Computed values

compound, symmetry, system, method, density of states within about 0.2 eV of the Fermi energy [states/eV per atom]
HfTa2Si6, C222, "(0 0 1) surface, 6.6 Å film", DFT-PBE, 0.935
InSc2N3, -, "(10-10)-oriented film, about 11 Å thick ({211} on the underlying cubic axes), with Sb for the outermost N", DFT-PBE, 0.294